1. In3BP4 [No. 115]: TM heat of formation 0.1 eV atom⁻¹
2. Al4SeS3Cl4 [P3m1]: HSE06+D3 density ρ 2.385 g/cm³, average nearest-neighbor distance ⟨dNN⟩ 2.161 angstrom, a 7.324 angstrom, c-axis length 6.368 angstrom, average bond length from S to its 3 closest atoms 2.304 angstrom, average bond length from Se to its 3 closest atoms 2.416 angstrom